Computed values

Cu4Si5S8 (space group I-4m2, No. 119), element: Si by r²SCAN-L -> mean shielding of ²⁹Si 325 ppm, spread of ²⁹Si's shielding between its sites 74 ppm